* first intermediate in the aqueous cleavage of the Si-N bond of Si(NH2)F2-NHSiH3 (a cluster model of silicon nitride) by OH⁻ with N(CH3)4⁺, 3 further explicit waters, etchant at 1 mol/L, its parts already together, associative path; at this point: adduct: B3LYP-D4/C-PCM Si–N(leaving group) distance 1.737 Å, new Si–O bond length 1.695 Å, ∠(new ligand–central atom–leaving group) 119 deg
* silicon nitride cluster model Si(NH2)3-NH2 in the second intermediate state of its Si–N bond-breaking reaction with HF in water, 2 further explicit waters, etchant at 1 mol/L, associative path; at this point: adduct: B3LYP-D4/C-PCM Si–N(leaving group) distance 2.037 Å, new Si–F bond length 1.714 Å, ∠(new ligand–central atom–leaving group) 178 deg
* transition state of the gas-phase ligand exchange Ta((CH3)3CN)(N(CH3)2)3 + SiH2Cl2 → Ta((CH3)3CN)(N(CH3)2)2Cl + SiH2ClN(CH3)2, elementary reaction 1 of 2 in the spin-singlet route: ωB97X-D3(BJ) r_Si–N (bond formed during the reaction) 2.64 Å, silicon-nitrogen bond order from Mayer analysis for the bond that the reaction forms 0.17
* fifth transition state in the aqueous cleavage of the Si-N bond of SiF3-NHSiF3 (a cluster model of silicon nitride) by HF2⁻, 3 further explicit waters, etchant at 1 mol/L, associative path; at this point: H transfer: B3LYP-D4/C-PCM Si–N(leaving group) distance 2.047 Å, imaginary frequency magnitude 49 cm-1